Computed values

Li<sub>2</sub>SnSe<sub>3</sub> (space group Imm2, orthorhombic) was studied in SevenNet-0 (machine-learned potential), where its shear modulus (Hill average) equals 9.32 GPa, its Young's modulus (Hill average) equals 24.87 GPa, its Poisson's ratio (Hill average) equals 0.335, its longitudinal speed of sound in a polycrystal equals 3.093 km/s, its transverse speed of sound in a polycrystal equals 1.542 km/s and its elastic Debye temperature equals 173.6 K.